Ba2Au4AgSi3 [P-4m2, tetragonal], neutral Ag-on-Au antisite (site 2 of 3), 30-atom cell, from the pure elements by TM (remark: doubtful: it includes the strain energy of another functional's geometry) => formation energy 0.43 eV
ScIrBi [F-43m, cubic], neutral Ir vacancy defect, 24-atom cell, from the pure elements by r2SCAN meta-GGA => formation energy 0.93 eV
ordered Hf1.5Zr0.5CN [R3m, rhombohedral], neutral C vacancy defect (next to 6 Hf), 32-atom cell, from the pure elements by TM (remark: doubtful: it includes the strain energy of another functional's geometry) => formation energy 2.29 eV
PtAg7 [Fm-3m, cubic], neutral Pt vacancy defect, 32-atom cell, Pt-rich by MACE-MPA-0 (machine-learned potential) => formation energy 1.06 eV